{"formula": "CdSnSbBi", "sg": "Pmm2, no. 25", "case": "-3% biaxial strain parallel to (100)", "xc": "rev-vdW-DF2", "longest distance from Sn to its first shell of neighbours [Å]": 3.593, "strain normal to the (100) plane [%]": 4.042}
{"formula": "Sn2GeSi3N8", "sg": "Pm, no. 6", "case": "+3.6% biaxial strain parallel to (001)", "xc": "DFT-PBEsol", "longest distance from Sn to its first shell of neighbours [Å]": 2.063, "strain normal to the (001) plane [%]": -2.967}
{"formula": "Ag3Ga3Sn2", "sg": "Pmm2, no. 25", "case": "at 1 GPa", "xc": "DFT-PBE", "longest distance from Sn to its first shell of neighbours [Å]": 3.519, "change in volume [%]": -1.799}
{"formula": "TiSnSe4", "sg": "Imma, no. 74", "xc": "DFT-PBEsol", "longest distance from Sn to its first shell of neighbours [Å]": 2.752}
{"formula": "Mg2SnGeN4", "sg": "Pc, no. 7", "case": "+0.75% biaxial strain parallel to (100)", "xc": "DFT-PBE", "longest distance from Sn to its first shell of neighbours [Å]": 2.102, "strain normal to the (100) plane [%]": -0.489}
{"formula": "GeSnO3", "sg": "Amm2, no. 38", "case": "at 5 GPa", "xc": "DFT-PBE", "longest distance from Sn to its first shell of neighbours [Å]": 2.155, "change in volume [%]": -3.958}
{"formula": "SnO", "sg": "Pmn21, no. 31", "case": "at 1 GPa", "xc": "rVV10", "longest distance from Sn to its first shell of neighbours [Å]": 2.193, "change in volume [%]": -4.738}
{"formula": "β-SnF2", "case": "under uniaxial strain of +1% in the [100] direction", "xc": "rev-vdW-DF2", "longest distance from Sn to its first shell of neighbours [Å]": 2.373, "mean transverse strain [%]": -0.238}
{"formula": "Pb2SnSeTe2", "sg": "Imm2", "case": "+1.6% biaxial strain in the (010) plane", "xc": "DFT-r2SCAN", "longest distance from Sn to its first shell of neighbours [Å]": 3.291, "strain normal to the (010) plane [%]": -0.226}
{"formula": "Sn2S3Se", "sg": "Ima2", "case": "+2% biaxial strain in the (001) plane", "xc": "DFT-PBEsol", "longest distance from Sn to its first shell of neighbours [Å]": 2.714, "strain normal to the (001) plane [%]": -0.880}
{"formula": "β-SnSe", "sg": "Cmcm, no. 63", "case": "under uniaxial strain of -0.8% in the [001] direction", "xc": "rev-vdW-DF2", "longest distance from Sn to its first shell of neighbours [Å]": 3.019, "mean transverse strain [%]": 0.228}
{"formula": "SnGe", "sg": "I212121", "case": "-2.4% biaxial strain in the (001) plane", "xc": "DFT-PBEsol", "longest distance from Sn to its first shell of neighbours [Å]": 2.765, "strain normal to the (001) plane [%]": 2.213}
{"formula": "SnGeSe2", "sg": "Pmc21, no. 26", "case": "under uniaxial strain of +2% in the [100] direction", "xc": "rev-vdW-DF2", "longest distance from Sn to its first shell of neighbours [Å]": 2.829, "mean transverse strain [%]": -0.774}
{"formula": "Sn3Ge3N8", "sg": "Pm, no. 6", "case": "-0.75% biaxial strain parallel to (001)", "xc": "DFT-PBEsol", "longest distance from Sn to its first shell of neighbours [Å]": 2.105, "strain normal to the (001) plane [%]": 0.562}
{"formula": "SrSnO3", "sg": "Imma, no. 74", "case": "+0.75% biaxial strain parallel to (001)", "xc": "DFT-PBE", "longest distance from Sn to its first shell of neighbours [Å]": 2.097, "strain normal to the (001) plane [%]": -0.492}
{"formula": "SnSi2Ge3", "sg": "Cc, no. 9", "case": "-1.5% biaxial strain parallel to (001)", "xc": "DFT-r2SCAN", "longest distance from Sn to its first shell of neighbours [Å]": 2.607, "strain normal to the (001) plane [%]": 0.577}